Q: What does PBE0-D3(BJ) on r²SCAN+rVV10 geometries give for the reaction W-O + HF → W-F + H-O of one molecule with one W-O bond in WO3 in the amorphous state (typical W–O site, d = 1.69 Å, attacked W coordinated by 6 O, leaving O coordinated by 1 W) (remark: not checked against measurements; a learned potential made the glass; its cells are open ones, with large voids; the search is unsure in glasses with a metal)?
A: The encounter complex energy relative to the infinitely separated molecule and glass is -0.37 eV.

Task: estimate the hybrid DFT (HSE06) result for F on O's site next to F on O's site in alpha-Al2O3 (R-3c) (charge -1, spin 1/2, about C1 symmetry, nucleus: O with 4 Al at 1.80 to 2.06 Å, 2.97 Å from the atom with the most spin) (remark: this charge is never the stable one).
Answer: isotropic part of the ¹⁷O hyperfine tensor -86.0 MHz, ¹⁷O dipolar hyperfine coupling T (A∥ = a_iso + 2T) -8.09 MHz, net unpaired spin inside the atomic Voronoi polyhedron 0.065 electrons, atomic s spin population ρ_s (PAW sphere) 0.009 electrons and spin-up minus spin-down p occupation in the atom's PAW sphere 0.036 electrons

Task: estimate the rev-vdW-DF2 result for the band of the bend of IrH bonded to 9 Ir (the lower in wavenumber of 2 such; one mode per cell) at the reacting site before the step Br* + H* → HBr (earlier: HBr dissociates at a bond to H) on Ir(111) (clean) (supercell cross-section 1.0 nm²) (remark: such values missed their lab check in r2SCAN+rVV10).
Answer: harmonic vibrational wavenumber ν̃ 403 cm⁻¹

Task: estimate the r²SCAN+rVV10 + SOC result for Janus 2H MoSSe monolayer (no substrate) with substitutional Ti_Mo (remark: such values missed their lab check).
Answer: ε(-2/-1) − E_v 1.56 eV, E_c − ε(-2/-1) 0.04 eV and (-1/-2) charge transition level relative to the vacuum level -4.25 eV